Computed values

1. Cu3ScIn2O6 (C2/m): GGA-PBEsol cell volume per atom 13.3 A^3/atom
2. Bi2In2Sb2Se9 (C2/m): optB86b-vdW (remark: doubtful: it includes the strain energy of another functional's geometry) ΔH$_f$ -0.38 eV/atom
3. MnCO₃ (manganese carbonate) (P2/c, No. 13), Sn dopant on a C site, 1 in every 6 substituted: LDA (remark: not the ground state) total spin moment per cell 30 μB, highest spin magnetic moment among all atomic sites 4.809 μB
4. Nb2Se3 (P3m1): LDA (remark: doubtful: it includes the strain energy of another functional's geometry) ΔH$_f$ -0.87 eV/atom
5. ordered Hf$_{0.5}$Zr$_{0.5}$N (P-6m2), (11-20) face, 4.7 Å film: optB88-vdW (remark: doubtful: it includes the strain energy of another functional's geometry) surface formation energy 2.77 J/m2
6. Sc$_2$Ir$_5$P$_2$ (P4/mmm), Pt incorporated on the Ir sublattice (14-fold site), 1 in 20: r²SCAN substitutional energy -0.72 eV
7. SrB2C2 (I4/mcm), Ge substituting for B, 1 in 16: r²SCAN a-axis lattice constant 5.463 angstrom, c-axis lattice parameter 8.197 angstrom, average of the 3 shortest interatomic distances from the doping site 1.820 angstrom, per-atom volume change ΔV/V$_0$ 3.216 %
8. Pd$_2$Al, (001)-oriented film, about 15 Å thick, with Ag for the outermost Pd: LDA (VWN) (remark: doubtful) average DOS within approximately ±0.2 eV of the Fermi level 0.366 states/eV per atom
9. NbAu$_4$ (I4/mmm), (101) face, 8.6 Å film: r²SCAN electron work function 4.77 eV
10. Sb$_4$O$_5$Br$_2$ (P2$_1$/c), neutral H interstitial, 44-atom cell, from the pure elements: GGA-PBEsol ΔE$_f$ 1.12 eV
11. NbO-type WN, neutral H interstitial, 48-atom cell, N-rich: MACE-MPA-0 (machine-learned potential) ΔE$_f$ 0.02 eV
12. Be7FeCu8 (Cmmm), middle pair: SOGGA (remark: doubtful) pair interaction energy (negative = attractive) -0.029 eV